Si: the Si(001) surface with 1 B, 1 Cl and 2 Si added, structure 846e45 / PBEsol / energy from the start: -0.84 eV